{"compound": "hydroxylated α-cristobalite SiO2(101) (single silanols, 4.9 OH/nm²)", "system": "band of the antisymmetric C-H stretch of CH3 bonded to C (4 modes per cell) at the reacting site after the step O-SiMe3* + SiH2(NEt2)2 → O-SiH2(NEt2)* + SiMe3(NEt2) (earlier: SiMe3(NMe2) binds at O-H and loses NMe2 as HNMe2), slab model with a cell area of 1.6 nm²", "method": "r²SCAN+rVV10", "remark": "such values missed their lab check in r2SCAN+rVV10; the product may have lower forms", "intensity-weighted ⟨ν̃_harm⟩ [1/cm]": 3098, "anharmonicity-corrected wavenumber (Morse model) [1/cm]": 2970, "harmonic frequency with H replaced by D [1/cm]": 2294}
{"compound": "Si(100)-(2×1), with one NH2 and one H on each dimer, and every NH2 on the same side of the row", "system": "band of the skeletal bend at N bonded to two C and Hf (mixed with the skeletal bend at Hf bonded to five N; 3 modes per cell) at the reacting site after the step N-H* + Hf(NEtMe)4 → N-Hf(NEtMe)3* + HNEtMe, 1.2 nm² cell", "method": "GGA-PBEsol", "remark": "the product may have lower forms", "intensity-weighted ⟨ν̃_harm⟩ [1/cm]": 412}
{"compound": "bare Mo(110)", "system": "band of the rock of CH3 bonded to C (the highest in wavenumber of 3 such; one mode per cell) at the reacting site after the step AlMe2(OiPr) → AlMe(OiPr)* + Me*, 1.1 nm² cell", "method": "GGA-PBEsol", "remark": "such values missed their lab check in r2SCAN+rVV10; the product may have lower forms", "harmonic vibrational wavenumber ν̃ [1/cm]": 1138}
{"compound": "bare (0001)-oriented Ru", "system": "band of the antisymmetric N-C stretch of CH3 bonded to N (mixed with the rock of CH3 bonded to N; the lower in wavenumber of 2 such; one mode per cell) at the reacting site after the step Hf(NMe2)4 → Hf(NMe2)3* + NMe2*, slab model with a cell area of 1.0 nm²", "method": "GGA-PBEsol", "remark": "such values missed their lab check in r2SCAN+rVV10; the product may have lower forms", "harmonic vibrational wavenumber ν̃ [1/cm]": 1007}
{"compound": "wurtzite ZnO", "space_group": "P63mc", "system": "Al on Zn's site next to Cu on Zn's site, charge +1, Cs symmetry, local vibrational mode: the 2nd highest of 7", "method": "HSE06 at r²SCAN's lattice", "remark": "its lab check passed, but had no case like this", "ω_harm [1/cm]": 697}
{"compound": "(0001) face of beta-Si3N4 carrying 6.0 NH2 sites and 6.0 NH sites per nm²", "system": "band of the torsion of NH2 bonded to Hf (mixed with the wag of NH2 bonded to Hf; rock of NH2 bonded to Hf; one mode per cell) at the reacting site after the step N-Hf(NH2)(NEtMe)2* + NH3 → N-Hf(NH2)2(NEtMe)* + HNEtMe (earlier: Hf(NEtMe)4 binds at N-H and loses NEtMe as HNEtMe, then NH3 replaces the grafted group's NEtMe with NH2, releasing HNEtMe), slab model with a cell area of 1.5 nm²", "method": "rev-vdW-DF2", "remark": "such values missed their lab check in r2SCAN+rVV10; the product may have lower forms; less sure, as it couples to atoms that were held", "harmonic vibrational wavenumber ν̃ [1/cm]": 444}
{"compound": "wurtzite GaN", "space_group": "P63mc", "system": "B on Ga's site next to interstitial Li, charge +1, Cs symmetry, local vibrational mode: the 5th highest of 9, in a phonon gap", "method": "r²SCAN", "remark": "its lab check passed, but had no case like this", "ω_harm [1/cm]": 480, "harmonic mode frequency ω (defect Li as ⁶Li instead of ⁷Li) [1/cm]": 492, "harmonic LVM frequency for ¹⁰B instead of ¹¹B at the defect B site [1/cm]": 481}
{"compound": "monoclinic HfO2", "space_group": "P21/c", "system": "S on O's site next to Sn on Hf's site, charge +4, at a 3-fold site of O, C1 symmetry, local vibrational mode: the highest of 2, mainly a stretch of O-S", "method": "r²SCAN", "remark": "its lab check passed, but had no case like this", "ω_harm [1/cm]": 983, "vibrational frequency in the harmonic approximation with the defect's sulfur-32 replaced by sulfur-34 [1/cm]": 974, "harmonic vibrational frequency with ¹⁸O substituted for ¹⁶O at an O site 1.54 Å from the defect S atom [1/cm]": 946}
{"compound": "hydroxylated α-Al2O3(0001), with 15.3 bridging OH per nm²", "system": "band of the rock of CH3 bonded to Si (mixed with the bend of OH bonded to two Al; the 2nd highest in wavenumber of 3 such; 2 modes per cell) at the reacting site after the step O-H* + O-SiMe2(NMe2)* → (O)2SiMe2* + HNMe2 (earlier: SiMe2(NMe2)2 binds at O-H and loses NMe2 as HNMe2), 1.4 nm² cell", "method": "GGA-PBEsol", "remark": "such values missed their lab check in r2SCAN+rVV10; the product may have lower forms", "intensity-weighted ⟨ν̃_harm⟩ [1/cm]": 767}
{"compound": "zircon (ZrSiO4)", "system": "complex of an interstitial H atom and a Zr vacancy, charge -1, C1 symmetry, local vibrational mode: the 2nd highest of 3, mainly a stretch of Si-O, in a phonon gap", "method": "PBEsol at r²SCAN's lattice", "remark": "its lab check passed, but had no case like this", "ω_harm [1/cm]": 745}
{"compound": "hydroxylated hexagonal La2O3(0001), with 10.0 OH per nm²", "system": "gain peak (mostly the antisymmetric C-H stretch of CH3 bonded to Si) in the infrared difference spectrum (after less before, reacting groups only, field normal to the surface, 20 cm-1 line width) of the step O-H* + SiMe3(NMe2) → O-SiMe3* + HNMe2, 1.2 nm² cell", "method": "r²SCAN+rVV10", "remark": "such values missed their lab check in r2SCAN+rVV10; one of several forms of this termination; the product may have lower forms", "harmonic vibrational wavenumber ν̃ [1/cm]": 3087}
{"compound": "bare (111)-oriented Al", "system": "band of the antisymmetric N-C stretch of CH3 bonded to N (mixed with the rock of CH3 bonded to N; the higher in wavenumber of 2 such; 4 modes per cell) at the reacting site after the step Hf(NMe2)4 → Hf(NMe2)3* + NMe2*, slab model with a cell area of 1.1 nm²", "method": "rev-vdW-DF2", "remark": "such values missed their lab check in r2SCAN+rVV10; the product may have lower forms", "intensity-weighted ⟨ν̃_harm⟩ [1/cm]": 1132}